Within r2SCAN+rVV10, PtIn7Se20 in P1 is found to have a density of 5.48 g/cm³, an energy above competing phases of 96 meV/atom and a cohesive energy of 3.18 eV/atom.
Within r2SCAN, monoclinic NiY₂ in C2/m is found to have a density of 5.34 g/cm³, an energy above competing phases of 6 meV/atom, a cohesive energy of 4.55 eV/atom and a states at Fermi level of 0.85 per eV per atom.
trigonal Ni₂CaF₆ in P3̄1m was studied in r2SCAN, where its density equals 3.96 g/cm³, its energy above competing phases equals 17 meV/atom and its cohesive energy equals 4.75 eV/atom.
hexagonal InErO₃ in P6₃cm was studied in r2SCAN+rVV10, where its density equals 8.06 g/cm³ and its energy above competing phases equals 16 meV/atom.
Within r2SCAN, hexagonal GaCuHf in P6₃/mmc is found to have a density of 10.81 g/cm³, an energy above competing phases of 44 meV/atom, a cohesive energy of 4.79 eV/atom and a states at Fermi level of 0.63 per eV per atom.
rhombohedral MgHfB₂O₆ in R3̄ was studied in r2SCAN+rVV10, where its density equals 5.48 g/cm³, its energy above competing phases equals 6 meV/atom and its cohesive energy equals 6.93 eV/atom.
Li2SrPbO4 in I-42m was studied in r2SCAN, where its density equals 5.88 g/cm³, its energy above competing phases equals 27 meV/atom and its cohesive energy equals 4.34 eV/atom.
Measurements on MgCO3 (R-3c) find a density of 3 g/cm³ (magnesite) and a cohesive energy of 2707.7 kJ/mol (enthalpy of atomisation at 298 K). Within r2SCAN+rVV10, magnesite (MgCO3) in R-3c is found to have a density of 3.05 g/cm³, an energy above competing phases of -178 meV/atom and a cohesive energy of 5.87 eV/atom.
Within r2SCAN, monoclinic Ba₂GeAs₂ in P2₁/c is found to have a density of 5.18 g/cm³, an energy above competing phases of -15 meV/atom and a cohesive energy of 3.83 eV/atom.
Within r2SCAN+rVV10, rhombohedral InBa in R3̄m is found to have a density of 4.64 g/cm³, an energy above competing phases of 130 meV/atom, a cohesive energy of 2.90 eV/atom and a states at Fermi level of 0.74 per eV per atom.
Within r2SCAN, hexagonal Ni₆Si₂B in P6̄2m is found to have a density of 7.73 g/cm³, an energy above competing phases of -16 meV/atom, a cohesive energy of 5.29 eV/atom and a states at Fermi level of 0.41 per eV per atom.
trigonal Zr₃HfC₂ in P3̄m1 was studied in r2SCAN, where its density equals 7.69 g/cm³, its energy above competing phases equals 54 meV/atom, its cohesive energy equals 7.15 eV/atom and its states at Fermi level equals 0.55 per eV per atom.
monoclinic Fe₂K₄O₅ in P2₁/c was studied in r2SCAN+U, where its density equals 3.14 g/cm³ and its energy above competing phases equals -10 meV/atom.
In experiments on K2CO3 (P21/c), the density is 2.428 g/cm³ (monoclinic). monoclinic pearl ash (K₂CO₃) in P2₁/c was studied in r2SCAN+rVV10, where its density equals 2.55 g/cm³, its energy above competing phases equals -261 meV/atom and its cohesive energy equals 4.97 eV/atom.
orthorhombic SnLa₂Te in Cmcm was studied in r2SCAN, where its density equals 6.51 g/cm³, its energy above competing phases equals 41 meV/atom, its cohesive energy equals 4.74 eV/atom and its states at Fermi level equals 0.52 per eV per atom.
tetragonal Ga₄CoGd₂Ge₂ in I4/mmm was studied in r2SCAN, where its density equals 7.88 g/cm³, its energy above competing phases equals -16 meV/atom, its cohesive energy equals 4.12 eV/atom and its states at Fermi level equals 0.24 per eV per atom.